| compound | case | functional | shortest adsorbate–surface Br–Ta distance [angstrom] |
|---|---|---|---|
| adsorbed HBr on clean TaC(100) | coverage 0.78 per nm², reacted: split into Br (on Ta) and H (on Ta), 1 Br-H bond opened | vdW-DF2 | 2.63 |